Relaxed structures from a DFT study of these cases:
- an O vacancy with added H near the interface of amorphous Al2O3 on amorphous SiO2
- an O vacancy near the interface of amorphous Al2O3 on amorphous SiO2

They can include metastable forms and reference structures, such as a clean host or a free molecule. Learned potentials proposed many of the starting structures, and made any amorphous part.

A periodic cell (Al52HO147Si35, charge +1), relaxed in r2SCAN:
235
Lattice="11 0 0 0 11 0 0 0 24.3453" pbc="T T T"
Al 2.379 8.421 0.032
Al 5.381 0.983 0.125
Al 2.514 2.883 0.125
O 2.883 6.336 0.175
Si 7.137 7.39 0.241
O 1.054 1.94 0.392
Si 8.911 5.129 0.409
O 4.186 8.709 0.355
O 4.088 2.129 0.498
Al 6.01 4.786 0.578
O 2.362 10.296 0.629
Al 0.851 0.212 0.814
Al 10.526 2.782 0.878
O 7.664 4.326 1.145
O 6.081 6.516 1.178
Al 9.867 7.748 1.206
O 8.103 8.285 1.242
O 9.484 1.496 1.261
O 9.563 6.024 1.639
Al 3.832 10.012 1.607
O 5.154 0.174 1.741
O 1.873 7.989 1.687
O 2.671 3.682 1.755
Al 2.402 6.31 1.903
O 5.454 4.08 2.081
Al 4.196 2.906 2.167
O 10.929 3.521 2.437
Al 8.525 1.224 2.633
O 10.532 8.486 2.599
O 0.605 10.848 2.567
Al 7.438 9.049 2.833
O 7.503 10.793 2.812
O 1.219 5.521 2.935
Al 5.455 6.743 2.908
Al 1.266 9.18 2.872
Al 7.149 4.068 2.986
Al 10.341 5.139 2.976
O 5.83 8.424 2.988
O 7.093 2.237 3.111
Al 1.553 3.653 3.159
O 3.707 6.408 3.158
O 3.088 9.842 3.19
Al 5.941 0.827 3.268
O 4.428 1.962 3.64
O 8.769 4.37 3.683
O 1.68 1.961 3.865
O 6.389 5.587 3.942
Al 0.308 0.873 3.995
O 9.556 1.269 4.076
O 8.41 8.308 4.086
Al 10.227 7.941 4.319
O 10.203 6.207 4.357
O 2.746 4.039 4.451
O 0.999 8.533 4.514
Al 3.028 5.731 4.729
Al 3.884 10.259 4.688
O 5.571 10.794 4.705
Al 3.152 2.306 4.983
Al 9.124 5.096 5.323
O 0.235 10.85 5.524
O 3.002 0.504 5.609
Al 9.4 2.134 5.613
O 10.942 2.932 5.593
Al 6.213 5.907 5.749
O 3.626 8.78 5.65
O 4.396 5.689 5.797
Al 7.906 8.161 5.787
Al 1.927 8.304 5.943
O 8.419 3.537 6.086
O 8.053 6.329 6.066
O 1.98 6.557 6.072
O 8.026 9.953 6.12
O 6.14 7.681 6.207
O 9.866 8.258 6.199
Al 6.573 10.966 6.21
Al 1.608 0.123 6.597
O 6.626 1.605 6.591
Al 9.752 10.207 6.591
O 3.533 2.923 6.703
O 10.322 5.314 6.7
Al 4.79 8.528 6.941
O 9.459 0.993 6.969
O 6.082 4.558 7
Al 7.089 3.133 7.138
Al 0.002 3.774 7.078
Al 4.306 4.54 7.236
O 1.738 9.468 7.331
O 5.723 9.973 7.338
Al 9.726 6.75 7.526
O 1.556 4.183 7.717
O 1.302 1.374 7.785
Al 1.798 5.91 7.753
Al 2.531 2.763 8.28
O 3.499 5.896 8.298
O 10.362 10.214 8.333
Al 10.545 1.184 8.42
O 10.129 2.999 8.431
O 0.395 6.892 8.418
O 8.765 8.048 8.511
O 4.016 8.816 8.561
O 8.647 5.62 8.711
O 7.309 3.27 8.941
O 4.221 3.653 8.993
Al 2.428 9.407 8.995
Al 5.663 9.657 9.075
Al 8.95 3.969 9.319
Al 7.648 6.949 9.32
Al 9.711 9.104 9.533
O 6.192 7.963 9.597
H 7.135 10.378 9.594
O 4.981 0.214 9.712
Al 5.814 3.702 9.817
O 1.917 2.688 9.977
O 2.371 10.843 10.013
Al 3.69 5.342 10.087
O 10.783 0.964 10.239
O 1.738 5.42 10.173
Al 0.684 6.821 10.178
O 1.859 8.195 10.235
O 5.631 5.359 10.329
Al 6.52 0.772 10.555
O 8.182 1.317 10.721
O 10.214 7.582 10.847
Al 1.532 1.223 10.874
O 9.751 4.16 10.858
O 9.251 9.947 10.925
O 5.892 2.524 11.149
O 7.761 6.798 11.069
O 3.97 6.868 11.103
Al 3.955 10.858 11.131
Si 9.481 0.503 11.183
Al 5.826 7.022 11.197
Al 1.529 3.929 11.287
Si 2.887 7.981 11.573
O 3.333 4.168 11.677
O 3.664 9.311 11.835
O 5.715 0.006 11.964
Si 9.024 7.236 12.009
O 3.024 0.99 12.109
O 0.869 2.351 12.219
O 7.601 4.117 12.312
Si 9.201 4.401 12.361
Si 6.436 3.08 12.641
O 0.894 4.955 12.576
O 9.904 0.788 12.71
O 1.879 7.39 12.671
O 6.013 7.826 12.746
O 9.435 5.927 12.832
O 8.568 8.344 13.071
Si 10.679 2.076 13.335
Si 3.694 4.097 13.283
O 9.756 3.374 13.449
O 5.301 3.966 13.373
Si 6.055 0.33 13.523
O 6.852 1.763 13.491
Si 1.594 6.013 13.542
Si 3.199 1.173 13.743
Si 7.073 8.481 13.767
O 3.081 2.766 13.999
O 3.05 5.398 14.006
O 6.869 10.084 14.088
O 4.629 0.598 14.227
O 2.094 0.278 14.482
O 0.634 6.452 14.732
O 0.052 1.732 14.853
O 7.061 7.773 15.213
Si 0.993 0.665 15.616
O 0.211 10.377 16.134
Si 10.965 6.546 16.19
O 9.797 5.443 16.414
O 10.312 8.009 16.431
O 1.738 1.361 16.836
Si 6.878 7.871 16.82
O 1.15 6.313 17.245
O 5.402 7.336 17.204
Si 10.676 9.347 17.265
O 7.113 9.444 17.267
O 7.797 6.738 17.518
O 8.168 1.203 17.603
O 1.722 3.784 17.673
Si 8.838 5.529 17.734
O 8.191 4.027 17.94
O 3.235 8.395 17.929
O 9.45 9.988 18.075
Si 7.97 10.606 18.073
Si 1.846 2.261 18.152
Si 1.875 5.286 18.239
O 3.429 5.744 18.243
Si 4.234 7.162 18.278
O 0.727 8.98 18.417
Si 8.012 2.537 18.591
O 3.292 2.007 18.837
O 9.752 6.077 18.961
Si 2.206 9.015 19.005
O 6.525 2.295 19.226
O 0.739 1.78 19.256
O 2.572 10.537 19.315
O 7.274 10.77 19.538
O 1.131 5.288 19.687
O 4.742 7.284 19.832
Si 3.322 0.812 19.934
O 9.055 2.455 19.854
Si 6.33 0.956 20.143
O 4.825 0.411 20.214
Si 10.68 5.771 20.256
O 2.345 8.098 20.334
Si 0.81 1.426 20.858
Si 3.679 7.51 21.047
O 9.76 4.727 21.066
O 2.408 1.294 21.211
Si 9.569 3.164 21.234
O 0.045 0.097 21.345
O 10.978 6.891 21.345
O 0.037 2.602 21.648
O 6.632 1.324 21.658
O 3.39 6.176 21.9
O 4.298 8.617 22.051
O 9.895 9 22.16
O 8.504 2.918 22.425
Si 0.004 7.891 22.597
Si 10.13 10.533 22.576
O 8.734 0.318 22.733
Si 7.716 1.558 22.812
O 1.513 8.383 22.911
O 2.496 4.052 23.241
Si 3.436 5.35 23.287
Si 5.06 9.133 23.343
O 5.152 10.704 23.366
O 6.467 8.337 23.507
O 4.964 4.89 23.603
O 8.012 6.202 23.875
O 10.502 7.331 24.033
O 10.817 10.488 24.026
O 6.892 1.75 24.188
O 10.022 4.137 24.242

A periodic cell (Al52HO147Si35, charge +3), relaxed in r2SCAN:
235
Lattice="11 0 0 0 11 0 0 0 24.3453" pbc="T T T"
Al 2.42 8.369 0.029
Al 5.355 0.991 0.122
Al 2.503 2.901 0.124
O 2.878 6.343 0.175
Si 7.122 7.402 0.23
O 4.217 8.693 0.348
O 1.053 1.936 0.359
Si 8.886 5.134 0.392
O 4.075 2.152 0.497
Al 5.99 4.804 0.565
O 2.394 10.267 0.578
Al 0.903 0.193 0.736
Al 10.527 2.789 0.817
O 7.645 4.332 1.132
O 9.447 1.524 1.184
O 6.065 6.53 1.168
Al 9.84 7.757 1.213
O 8.086 8.294 1.238
O 9.551 6.025 1.617
Al 3.847 9.994 1.597
O 5.141 0.188 1.733
O 1.879 7.975 1.683
O 2.632 3.689 1.768
Al 2.394 6.294 1.914
O 5.432 4.098 2.068
Al 4.171 2.931 2.166
O 10.905 3.521 2.391
O 0.628 10.842 2.486
Al 8.507 1.24 2.572
O 10.529 8.505 2.585
Al 7.41 9.071 2.822
O 7.495 10.817 2.785
O 1.164 5.512 2.908
Al 5.432 6.762 2.903
Al 1.275 9.168 2.857
Al 7.11 4.09 2.975
Al 10.325 5.141 2.952
O 5.799 8.447 2.965
O 7.098 2.261 3.107
Al 1.518 3.664 3.194
O 3.685 6.407 3.181
O 3.073 9.86 3.169
Al 5.93 0.851 3.252
O 4.419 1.989 3.631
O 8.754 4.406 3.67
Al 0.331 0.84 3.903
O 1.649 1.986 3.905
O 6.37 5.591 3.93
O 9.609 1.33 3.967
O 8.397 8.352 4.073
O 10.173 6.241 4.318
Al 10.209 7.989 4.313
O 2.741 4.064 4.454
O 0.991 8.527 4.502
Al 3.871 10.279 4.668
O 5.558 10.827 4.683
Al 3.053 5.745 4.787
Al 3.171 2.332 4.993
Al 9.136 5.153 5.345
Al 9.415 2.318 5.421
O 10.869 3.293 5.41
O 0.272 10.873 5.445
O 3.015 0.531 5.599
O 3.578 8.802 5.618
O 4.424 5.698 5.834
Al 6.239 5.927 5.764
Al 7.907 8.193 5.79
O 8.025 6.363 6.006
Al 1.887 8.321 5.962
O 8.389 3.61 6.053
O 2.008 6.578 6.118
O 8.002 10.02 6.087
Al 6.534 0.016 6.201
O 6.128 7.717 6.165
O 9.862 8.325 6.165
Al 9.729 10.38 6.414
Al 1.618 0.144 6.58
O 6.599 1.645 6.633
O 9.519 1.19 6.749
O 3.546 2.956 6.702
O 10.313 5.437 6.711
Al 4.757 8.53 6.875
Al 0 3.883 7.04
O 6.122 4.588 7.036
Al 7.126 3.159 7.179
Al 4.358 4.544 7.286
O 5.66 9.991 7.284
O 1.721 9.508 7.352
Al 9.828 6.873 7.597
O 1.282 1.445 7.703
O 1.563 4.222 7.694
Al 1.851 5.941 7.833
O 10.163 10.425 8.164
Al 10.53 1.274 8.332
Al 2.531 2.796 8.265
O 3.551 5.879 8.346
O 10.139 3.072 8.39
O 0.468 6.951 8.446
O 8.748 8.057 8.472
O 4.044 8.76 8.535
O 8.745 5.657 8.76
O 7.359 3.296 8.988
O 4.274 3.623 9.001
Al 2.464 9.395 9.007
Al 5.713 9.548 8.998
H 7.434 10.234 9.005
Al 8.964 9.637 9.147
Al 8.999 4.015 9.37
Al 7.767 6.952 9.435
O 6.29 7.977 9.674
O 5.285 0.071 9.79
Al 5.85 3.721 9.85
O 2.548 10.894 9.943
O 1.932 2.715 9.953
O 10.851 0.95 10.17
Al 3.716 5.363 10.156
O 1.762 5.459 10.183
Al 0.687 6.895 10.23
O 1.909 8.233 10.288
O 5.641 5.356 10.388
O 8.244 1.155 10.671
Al 6.548 0.902 10.761
Al 1.603 1.226 10.836
O 9.372 9.841 10.796
O 9.753 4.13 10.93
Si 9.598 0.387 11.136
O 4.015 6.89 11.144
Al 4.057 10.83 11.142
O 5.9 2.544 11.212
O 7.791 6.746 11.172
O 10.315 7.295 11.15
Al 1.519 3.943 11.282
Al 5.878 7.013 11.267
Si 2.927 7.997 11.624
O 3.323 4.176 11.709
O 3.707 9.326 11.883
O 5.755 0.025 12.072
O 3.102 0.987 12.088
O 0.904 2.331 12.195
Si 9.075 7.129 12.158
O 7.589 4.074 12.34
Si 9.19 4.345 12.438
O 0.882 4.969 12.581
O 10.003 0.677 12.661
Si 6.415 3.099 12.741
O 1.949 7.395 12.737
O 6.037 7.86 12.796
O 9.313 5.817 13.065
O 8.602 8.319 13.141
Si 10.719 1.996 13.306
Si 3.658 4.079 13.324
O 5.27 3.977 13.44
O 9.745 3.248 13.452
Si 6.072 0.33 13.64
O 6.851 1.776 13.57
Si 1.588 6.022 13.565
Si 3.217 1.14 13.736
Si 7.114 8.485 13.818
O 3.063 2.728 14.007
O 3.006 5.359 14.068
O 6.909 10.088 14.177
O 4.632 0.594 14.305
O 2.106 0.211 14.426
O 0.599 6.457 14.736
O 0.077 1.66 14.83
O 7.071 7.762 15.259
Si 1.032 0.604 15.581
O 0.252 10.33 16.141
Si 10.933 6.533 16.191
O 9.758 5.438 16.428
O 10.276 7.991 16.46
O 1.8 1.314 16.786
Si 6.858 7.865 16.85
O 5.377 7.323 17.213
O 1.116 6.287 17.251
Si 10.663 9.335 17.266
O 7.078 9.434 17.319
O 8.117 1.201 17.599
O 1.692 3.748 17.634
O 7.766 6.739 17.579
Si 8.808 5.521 17.746
O 8.15 4.026 17.945
O 3.164 8.302 17.905
O 9.433 10.008 18.05
Si 1.855 2.225 18.095
Si 7.948 10.606 18.085
Si 1.854 5.241 18.213
O 3.414 5.683 18.231
Si 4.203 7.105 18.272
O 0.683 8.972 18.454
Si 7.979 2.536 18.578
O 3.284 2.001 18.83
O 9.723 6.044 18.988
Si 2.182 8.99 18.985
O 0.727 1.732 19.184
O 6.502 2.297 19.239
O 2.618 10.506 19.216
O 7.284 10.783 19.568
O 1.122 5.244 19.674
O 9.035 2.453 19.835
O 4.705 7.263 19.821
Si 3.317 0.78 19.895
O 4.816 0.396 20.227
Si 6.312 0.952 20.15
Si 10.687 5.739 20.253
O 2.328 8.121 20.347
Si 0.788 1.391 20.779
Si 3.665 7.514 21.045
O 9.761 4.703 21.079
O 2.365 1.201 21.166
Si 9.572 3.135 21.212
O 10.933 0.109 21.258
O 10.996 6.843 21.36
O 0.053 2.58 21.593
O 6.605 1.372 21.661
O 3.356 6.188 21.9
O 4.293 8.619 22.044
O 9.914 8.977 22.11
O 8.544 2.849 22.427
Si 10.088 10.523 22.523
Si 0.013 7.871 22.585
O 8.657 0.234 22.721
Si 7.699 1.523 22.824
O 1.513 8.369 22.919
O 2.468 4.067 23.241
Si 3.422 5.353 23.277
Si 5.068 9.141 23.328
O 5.15 10.714 23.354
O 6.48 8.353 23.482
O 4.948 4.891 23.587
O 7.998 6.213 23.863
O 10.821 10.526 23.948
O 10.474 7.372 24.024
O 6.885 1.737 24.197
O 9.999 4.151 24.201

A periodic cell (Al52HO147Si35, net moment 1 μB), relaxed in r2SCAN:
235
Lattice="11 0 0 0 11 0 0 0 24.3453" pbc="T T T"
Al 2.401 8.415 0.037
Al 5.375 0.992 0.137
Al 2.515 2.904 0.136
O 2.89 6.34 0.198
Si 7.138 7.409 0.246
O 4.206 8.7 0.348
O 1.057 1.951 0.36
Si 8.906 5.144 0.413
O 4.09 2.15 0.503
Al 6.005 4.809 0.589
O 2.4 10.297 0.583
Al 0.892 0.212 0.743
Al 10.527 2.8 0.845
O 7.658 4.339 1.141
O 9.453 1.525 1.178
O 6.08 6.537 1.18
Al 9.862 7.752 1.229
O 8.105 8.306 1.241
O 9.549 6.031 1.649
Al 3.852 10.009 1.604
O 5.156 0.19 1.747
O 1.888 8.008 1.691
O 2.654 3.69 1.764
Al 2.398 6.325 1.931
O 5.445 4.095 2.079
Al 4.184 2.93 2.181
O 10.926 3.531 2.403
O 0.627 10.864 2.494
Al 8.516 1.262 2.568
O 10.537 8.519 2.595
Al 7.427 9.087 2.828
O 7.507 10.83 2.795
O 1.192 5.535 2.923
Al 5.447 6.78 2.919
O 5.811 8.47 2.936
Al 1.271 9.194 2.873
Al 7.14 4.101 3.003
Al 10.326 5.137 2.992
O 7.094 2.264 3.108
Al 1.533 3.69 3.184
O 3.701 6.439 3.184
O 3.073 9.893 3.169
Al 5.944 0.85 3.284
O 4.426 1.981 3.642
O 8.767 4.371 3.697
Al 0.33 0.882 3.909
O 1.666 2.005 3.892
O 6.375 5.604 3.926
O 9.607 1.355 3.968
O 8.408 8.37 4.075
O 10.186 6.248 4.336
Al 10.222 7.979 4.327
O 2.777 4.08 4.428
O 1.001 8.542 4.507
Al 3.865 10.305 4.676
O 5.559 10.828 4.719
Al 3.055 5.762 4.785
Al 3.161 2.348 4.995
Al 9.405 2.36 5.417
O 10.869 3.306 5.429
Al 9.15 5.165 5.358
O 0.261 10.898 5.435
O 3.001 0.545 5.605
O 3.58 8.811 5.58
O 4.419 5.732 5.846
Al 6.242 5.933 5.754
Al 7.917 8.202 5.788
O 8.026 6.373 6.024
Al 1.901 8.335 5.966
O 8.368 3.63 6.078
O 2.005 6.588 6.116
O 6.134 7.739 6.069
O 7.98 10.025 6.117
O 9.86 8.343 6.165
Al 6.498 0 6.289
Al 9.713 10.41 6.412
Al 1.597 0.158 6.583
O 9.503 1.214 6.739
O 6.57 1.642 6.662
O 3.528 2.977 6.684
O 10.319 5.457 6.74
Al 4.769 8.501 6.831
O 6.107 4.597 7.028
Al 10.99 3.898 7.05
Al 7.103 3.159 7.186
Al 4.346 4.552 7.289
O 1.68 9.521 7.331
O 5.622 9.95 7.357
Al 9.834 6.885 7.616
O 1.268 1.465 7.698
O 1.55 4.23 7.711
Al 1.845 5.947 7.825
O 10.142 10.449 8.16
Al 10.514 1.29 8.325
Al 2.542 2.809 8.266
O 10.119 3.085 8.398
O 3.53 5.85 8.371
O 3.917 8.603 8.39
O 0.483 6.971 8.464
O 8.761 8.077 8.48
O 8.735 5.672 8.773
O 7.325 3.325 9
O 4.265 3.586 8.971
Al 2.439 9.351 8.99
Al 5.451 9.537 9.114
Al 8.913 9.678 9.137
H 7.409 10.278 9.05
Al 8.971 4.026 9.367
Al 7.751 6.976 9.411
O 6.242 7.924 9.595
O 5.249 0.308 9.653
Al 5.796 3.723 9.858
O 2.486 10.858 9.896
O 1.924 2.72 9.951
O 10.841 0.971 10.161
Al 3.674 5.425 10.189
O 1.745 5.465 10.227
Al 0.693 6.906 10.252
O 1.886 8.255 10.332
O 5.569 5.356 10.425
Al 6.535 0.935 10.666
O 8.247 1.2 10.676
Al 1.628 1.202 10.803
O 9.37 9.858 10.785
O 9.715 4.12 10.934
Si 9.589 0.404 11.119
O 10.298 7.286 11.145
Al 4.077 10.678 11.068
O 5.903 2.568 11.228
O 7.767 6.766 11.155
O 3.986 6.976 11.167
Al 5.845 7.053 11.229
Al 1.52 3.926 11.288
O 3.322 4.186 11.714
Si 2.874 8.051 11.704
O 3.156 0.977 11.988
O 5.812 10.961 11.974
Si 9.055 7.117 12.141
O 0.921 2.279 12.191
O 3.465 9.419 12.177
O 7.582 4.085 12.409
Si 9.187 4.33 12.45
O 0.858 4.86 12.634
O 9.992 0.662 12.656
Si 6.41 3.086 12.745
O 1.881 7.303 12.721
O 6.018 7.854 12.788
O 9.311 5.812 13.056
O 8.592 8.297 13.142
Si 10.727 1.972 13.29
Si 3.654 4.046 13.323
O 9.747 3.22 13.449
Si 6.079 0.287 13.546
O 6.844 1.741 13.542
O 5.263 3.948 13.47
Si 3.226 1.088 13.63
Si 1.558 5.944 13.571
Si 7.099 8.466 13.806
O 3.067 2.671 13.962
O 2.991 5.31 14.089
O 4.636 0.54 14.209
O 6.908 10.069 14.153
O 2.108 0.195 14.37
O 0.079 1.635 14.821
O 0.598 6.401 14.761
O 7.055 7.752 15.257
Si 1.065 0.591 15.547
O 0.305 10.315 16.138
Si 10.94 6.516 16.21
O 9.761 5.429 16.458
O 10.3 7.985 16.457
O 1.834 1.319 16.745
Si 6.853 7.856 16.852
O 5.377 7.298 17.219
O 1.12 6.275 17.276
Si 10.682 9.333 17.258
O 7.072 9.431 17.311
O 8.121 1.208 17.591
O 1.699 3.734 17.646
O 7.775 6.746 17.585
Si 8.814 5.534 17.778
O 3.165 8.293 17.901
O 8.157 4.035 17.977
O 9.442 10.018 18.011
Si 1.866 2.2 18.077
Si 7.952 10.607 18.065
Si 1.849 5.225 18.24
O 3.409 5.672 18.26
Si 4.199 7.099 18.274
O 0.683 8.971 18.461
Si 7.988 2.531 18.591
O 3.298 1.981 18.808
O 9.738 6.074 19.005
Si 2.187 8.976 18.983
O 0.743 1.682 19.154
O 6.507 2.295 19.242
O 2.636 10.489 19.21
O 7.293 10.779 19.55
O 1.105 5.212 19.692
O 9.049 2.424 19.838
O 4.708 7.261 19.824
Si 3.33 0.767 19.883
O 4.83 0.397 20.219
Si 6.332 0.952 20.155
Si 10.672 5.723 20.284
O 2.333 8.11 20.346
Si 0.793 1.375 20.765
O 2.377 1.197 21.147
O 9.72 4.689 21.077
Si 3.669 7.518 21.052
Si 9.59 3.116 21.215
O 10.948 0.097 21.255
O 0.015 6.805 21.4
O 0.096 2.603 21.542
O 6.633 1.335 21.665
O 3.384 6.194 21.918
O 4.318 8.628 22.034
O 9.935 8.951 22.122
O 8.598 2.799 22.446
Si 10.111 10.495 22.524
Si 0.033 7.857 22.611
O 8.668 0.186 22.728
Si 7.728 1.489 22.826
O 1.54 8.356 22.913
O 2.503 4.064 23.244
Si 3.44 5.363 23.302
Si 5.068 9.143 23.337
O 5.145 10.715 23.371
O 6.479 8.353 23.5
O 4.971 4.907 23.602
O 8.016 6.224 23.878
O 10.857 10.519 23.939
O 10.518 7.352 24.06
O 6.903 1.72 24.193
O 10.018 4.168 24.221

A periodic cell (Al52HO147Si35, charge -1), relaxed in r2SCAN:
235
Lattice="11 0 0 0 11 0 0 0 24.3453" pbc="T T T"
Al 2.51 8.641 0.074
Al 5.432 0.956 0.186
Al 2.647 2.935 0.168
Si 7.269 7.42 0.169
O 3.089 6.184 0.321
O 4.326 8.649 0.275
O 1.184 1.99 0.394
Si 9.002 5.165 0.433
O 4.201 2.164 0.541
Al 6.083 4.934 0.678
O 2.629 10.334 0.703
Al 1.13 0.252 0.8
Al 10.653 2.843 0.867
O 8.239 8.411 1.099
O 9.536 1.601 1.16
O 7.747 4.381 1.157
O 6.283 6.624 1.176
Al 9.968 7.787 1.211
O 9.659 6.072 1.662
O 2.055 8.032 1.685
O 5.252 0.19 1.792
O 2.761 3.69 1.807
Al 4.281 9.703 1.831
Al 2.597 6.375 1.994
O 5.532 4.125 2.116
Al 4.296 2.945 2.212
O 0.061 3.608 2.415
Al 8.563 1.321 2.519
O 0.785 10.903 2.526
O 10.678 8.566 2.555
Al 7.484 9.159 2.625
O 5.753 8.672 2.655
O 7.588 10.877 2.77
Al 1.444 9.227 2.881
Al 7.179 4.144 3.045
Al 10.43 5.184 3.014
O 1.372 5.598 3.039
O 7.157 2.292 3.155
Al 1.659 3.73 3.217
Al 5.992 0.873 3.315
O 3.823 6.586 3.34
O 3.228 9.801 3.267
Al 5.571 7.066 3.508
O 4.504 2.01 3.688
O 8.852 4.391 3.682
O 8.403 8.292 3.824
Al 0.394 0.921 3.912
O 9.671 1.38 3.902
O 1.731 2.048 3.945
O 6.446 5.542 4.063
Al 10.308 8.028 4.25
O 10.226 6.29 4.354
O 2.904 4.101 4.473
O 1.098 8.561 4.495
O 5.571 10.815 4.706
Al 3.029 5.81 4.803
Al 3.915 10.208 4.827
Al 3.219 2.34 5.022
O 6.071 7.761 5.227
Al 9.38 2.358 5.346
Al 9.116 5.196 5.315
O 10.858 3.263 5.435
O 0.281 10.933 5.414
Al 7.925 8.242 5.53
O 3.037 0.514 5.664
O 3.621 8.713 5.746
Al 6.264 5.944 5.936
O 9.832 8.509 5.948
O 7.957 10.029 5.932
O 8.289 3.598 6.016
O 4.375 5.889 5.954
Al 1.912 8.318 5.996
O 8.063 6.476 6.089
O 1.902 6.563 6.114
Al 9.691 10.37 6.315
Al 6.478 10.901 6.258
Al 1.582 0.155 6.579
O 9.442 1.185 6.657
O 3.444 2.98 6.732
O 10.223 5.393 6.742
O 6.489 1.497 6.805
Al 4.948 8.033 6.819
O 5.985 4.422 6.933
Al 7.045 3.056 7.144
Al 10.882 3.833 7.053
O 5.702 9.666 7.21
Al 4.254 4.587 7.306
O 1.595 9.514 7.337
O 1.189 1.431 7.719
O 1.415 4.199 7.739
Al 9.557 6.702 7.691
Al 1.667 5.922 7.784
O 10.015 10.413 8.111
Al 10.398 1.235 8.269
Al 2.424 2.809 8.272
O 9.981 3.025 8.379
O 3.346 5.853 8.367
O 0.286 6.906 8.444
O 8.556 8.027 8.405
O 3.852 8.751 8.564
O 8.508 5.612 8.732
Al 5.417 9.492 8.933
O 7.223 3.255 8.976
O 4.136 3.628 9.011
Al 2.302 9.366 8.991
H 7.34 10.369 8.991
Al 7.218 6.949 9.063
Al 8.799 9.596 9.082
Al 8.846 4 9.343
O 5.079 0.084 9.673
Al 5.718 3.715 9.822
O 6.104 8.208 9.916
O 2.367 10.864 9.944
O 1.808 2.714 9.963
O 10.713 0.943 10.139
Al 3.564 5.366 10.144
Al 0.545 6.869 10.203
O 1.613 5.448 10.252
O 1.745 8.218 10.301
O 5.484 5.356 10.359
Al 6.426 0.826 10.598
O 8.114 1.163 10.709
O 9.255 9.825 10.73
Al 1.453 1.213 10.796
O 9.672 4.091 10.885
O 7.607 6.706 10.975
Si 9.466 0.36 11.093
O 5.747 2.472 11.139
O 10.18 7.257 11.112
Al 3.908 10.794 11.073
O 3.878 6.878 11.157
Al 1.385 3.938 11.297
Al 5.766 7.03 11.276
Si 2.783 7.98 11.614
O 3.204 4.146 11.707
O 3.534 9.328 11.901
O 3 0.983 12.041
Si 8.853 7.07 11.978
O 5.651 10.952 11.951
O 0.783 2.284 12.194
O 7.47 3.97 12.225
Si 9.058 4.298 12.37
O 9.889 0.626 12.632
Si 6.296 3.005 12.645
O 0.775 4.881 12.671
O 1.836 7.358 12.752
O 5.894 7.682 12.908
O 9.101 5.785 12.955
O 8.439 8.264 13.005
Si 10.583 1.955 13.276
Si 3.57 4.044 13.3
O 9.599 3.205 13.41
O 5.183 3.896 13.392
Si 5.959 0.244 13.519
O 6.734 1.692 13.493
Si 1.504 5.976 13.569
Si 3.118 1.111 13.676
Si 7.02 8.396 13.8
O 2.98 2.692 14
O 2.945 5.329 14.064
O 6.768 10.007 14.107
O 4.529 0.52 14.209
O 2.004 0.208 14.403
O 10.944 1.624 14.81
O 0.566 6.436 14.78
O 7.139 7.761 15.287
Si 0.951 0.62 15.566
O 0.224 10.342 16.184
Si 10.962 6.53 16.251
O 9.802 5.429 16.521
O 10.315 7.989 16.535
O 1.735 1.367 16.741
Si 6.917 7.867 16.877
O 5.433 7.316 17.222
O 1.171 6.295 17.284
Si 10.701 9.335 17.334
O 7.14 9.445 17.333
O 7.82 6.755 17.635
O 8.203 1.211 17.673
O 1.761 3.758 17.658
Si 8.865 5.548 17.846
O 3.246 8.329 17.929
Si 1.885 2.22 18.084
O 8.22 4.045 18.053
O 9.482 9.993 18.143
Si 8.001 10.607 18.133
Si 1.902 5.249 18.254
O 3.46 5.694 18.252
Si 4.264 7.114 18.291
O 0.766 8.992 18.482
O 3.34 1.941 18.747
Si 8.066 2.541 18.673
Si 2.263 8.977 19.029
O 9.794 6.107 19.06
O 0.79 1.736 19.198
O 6.587 2.308 19.321
O 2.7 10.485 19.308
O 7.311 10.766 19.596
O 1.159 5.222 19.703
O 4.785 7.234 19.833
Si 3.39 0.801 19.904
O 9.125 2.443 19.915
Si 6.405 0.964 20.234
O 4.885 0.474 20.283
Si 10.744 5.747 20.332
O 2.411 8.061 20.355
Si 0.87 1.44 20.812
O 9.784 4.722 21.127
Si 3.766 7.518 21.082
O 2.462 1.298 21.154
O 0.072 0.137 21.3
Si 9.651 3.15 21.297
O 0.13 6.83 21.431
O 0.165 2.649 21.604
O 6.773 1.295 21.733
O 3.522 6.227 22
O 4.429 8.7 21.955
O 10.105 8.99 22.185
O 8.66 2.821 22.519
Si 0.2 7.88 22.65
Si 10.281 10.531 22.6
O 8.841 0.216 22.824
Si 7.841 1.477 22.923
O 1.715 8.383 22.928
O 2.681 4.033 23.22
Si 5.186 9.137 23.29
Si 3.611 5.339 23.361
O 6.595 8.335 23.393
O 5.274 10.707 23.373
O 5.155 4.894 23.602
O 8.217 6.264 23.836
O 0.088 10.559 23.982
O 10.717 7.371 24.094
O 10.133 4.202 24.245
O 6.995 1.651 24.276
